DFT results

Within r2SCAN molecular dynamics, the recoil ejection of HfF4 from the surface of rearranged form of amorphous HfO2 with F, then modified (O replaced by 2 F: 2.5 per nm²) (kick along the outward normal to the group HfF4 as a whole with ligands that it shared with its neighbours, which has 1 Hf-F, 1 Hf-O and 3 F-Hf bonds to the surface and whose Hf lies 1.86 Å below the highest atom, 1.19 nm² cell at 0 K) (remark: not checked against measurements; a learned potential made the glass) is found to have an estimated outward kinetic energy of the ejected HfF4 after a recoil of 9.912 eV of 1.14 eV and an estimated outward kinetic energy of the ejected HfF4 after a recoil of 16.52 eV of 7.18 eV.